First-principles data

- rutile GeO2 [P42/mnm], Fe on Ge's site, charge 0, spin 1, about D2h symmetry, nucleus: Ge with 6 O at 1.87 to 1.91 Å, 2.86 Å from the atom with the most spin, mean of 2 alike: PBEsol on HSE06 geometries ⁷³Ge quadrupolar coupling constant 18.2 MHz, Voronoi atomic spin population ρ -0.002 electrons